Simulation summary

## Cd7CoCr22S40 in C2, No. 5
r2SCAN meta-GGA results
formation energy: -1.00 eV/atom

## CuO2Ti in Pmma, No. 51
r²SCAN+U results
formation energy: -2.43 eV/atom

## MgO5PdY2 in Pca2_1, No. 29
r2SCAN meta-GGA results
formation energy: -2.89 eV/atom

## FeK4Te3 in Cc, No. 9
r2SCAN meta-GGA results
formation energy: -0.96 eV/atom

## InN6W2Y in P2_1/m, No. 11
r²SCAN+rVV10 results
formation energy: -0.78 eV/atom

## CoSi2Y4 in Pnma, No. 62
r2SCAN meta-GGA results
formation energy: -0.54 eV/atom

## CoO4Sr2Zn in Pmc2_1, No. 26
r²SCAN+U results
formation energy: -2.28 eV/atom

## NaCa2Se in P4/nmm
r2SCAN meta-GGA results
formation energy: -1.12 eV/atom

## BeLiN8Sc5V2 in P2/m, No. 10
r2SCAN meta-GGA results
formation energy: -1.70 eV/atom

## C3Hf2Ti2 in C2/m, No. 12
r2SCAN meta-GGA results
formation energy: -0.96 eV/atom

## Ga5O4Ti in P-1, No. 2
r2SCAN meta-GGA results
formation energy: -1.64 eV/atom

## CFeO4Tl in P2_1/c, No. 14
r²SCAN+U results
formation energy: -1.45 eV/atom

## ZnO in Cmcm
r2SCAN meta-GGA results
formation energy: -1.51 eV/atom
lab value: ZnO (P63mc): formation enthalpy -348 kJ/mol (298 K)

## SiY8 in P4/mmm, No. 123
r2SCAN meta-GGA results
formation energy: -0.03 eV/atom

## MnCuSb in F-43m
r2SCAN meta-GGA results
formation energy: -0.13 eV/atom

## C12H8N4S2 in P2_1/c, No. 14
HSE06+D3 results
formation energy: 0.16 eV/atom